According to HSE06 hybrid DFT, Mg2MnHgTe4 in P3m1 (remark: not the ground state; without LO-TO splitting) has a top zone-centre optical mode of 268 cm-1.

According to r2SCAN meta-GGA, hexagonal Pd2Ge in P-62m (+3% biaxial strain in the (0001) plane, other dimensions held) has a lowest optical phonon frequency at Γ (imaginary shown as negative) of 34.63 cm-1.

According to HSE06 hybrid DFT, SrZnAg in P-6m2 has a calculated electronic band gap of 0.0 eV.

At the r2SCAN+SOC level, CuAuSn in I4/mmm (biaxially strained by +1% in the (001) plane) shows an average DOS within approximately ±0.2 eV of the Fermi level of 0.288 states/eV per atom, a strain-induced change in total energy of 1.289 meV/atom and a mean biaxial stress (tension positive) of 0.986 GPa.

According to HSE06 hybrid DFT, RbKHgSe in I-4m2 has a calculated electronic band gap of 2.6 eV.

At the DFT-LDA level, Li3CrMo2O6 in C2/m (remark: not the ground state) shows a calculated electronic band gap of 0.0 eV.

At the DFT (PBEsol) level, Hf4SnC2Se in P-6m2 (remark: without LO-TO splitting) shows a top zone-centre optical mode of 596 cm-1.

According to r2SCAN meta-GGA, Ag2Al2SSe3 in C2 (uniaxial [100] strain of +1.2%) has a strain-induced change in total energy of 0.460 meV/atom and a σ_uniaxial (tensile > 0) of 0.535 GPa.

At the rVV10 level, HfTeSe in C2/m (2 GPa) shows an average DOS within approximately ±0.2 eV of the Fermi level of 0.146 states/eV per atom.

According to BEEF-vdW, Cu3Al5 in P-6m2 has a calculated electronic band gap of 0.0 eV.

According to PET-MAD-S 1.6 (machine-learned potential), CdCu4S4Se in R3m has a ΔEf of -0.3 eV atom⁻¹.

At the r2SCAN meta-GGA level, scandium digermanide in Cmcm (biaxially strained by -1% in the (001) plane) shows a maximum distance from Sc to its first-shell neighbors of 3.043 angstrom and a lattice strain Δd/d0 of the (001) planes of 0.591 %.

At the MACE-MPA-0 (machine-learned potential) level, YAgAu2 in I4/mmm shows a shear modulus (VRH average) of 12.19 GPa, a polycrystalline Young's modulus (Hill) of 34.88 GPa, an elastic stiffness coefficient c11 of 116.0 GPa, an elastic stiffness coefficient c12 of 53.39 GPa, an elastic stiffness coefficient c13 of 82.93 GPa and an elastic stiffness coefficient c33 of 86.79 GPa.

At the AM05 level, MgCd2Hg2Se5 in R3m (remark: doubtful: the gap is so narrow that the bands may be crossed or inverted) shows a calculated electronic band gap of 0.0 eV.

At the r2SCAN+D3(BJ)-ATM level, Ba2LaTaO6 in R-3 (biaxially strained by -3% in the (0001) plane) shows a static dielectric constant of 52. Measurements on unstrained Ba(La0.5Ta0.5)O3 (alloy) find a static permittivity of 27.1 (ceramic, at 8.7 GHz).

According to r2SCAN meta-GGA, barium thioaluminate in I422 has a ΔEf of -1.7 eV atom⁻¹.